DFT results

2H-aluminium nitride, S$_\text{N}$-V$_\text{Al}$ complex, charge -1, spin 1/2, about C1 symmetry, nucleus: Al with 4 N at 1.87 to 1.89 Å, 1.87 Å from the atom with the most spin
functional: r²SCAN on HSE06 geometries
remark: the isotropic part lacks core polarization
isotropic ²⁷Al hyperfine coupling a: -30.8 MHz
axial ²⁷Al hyperfine coupling b (A∥ = a + 2b): 0.82 MHz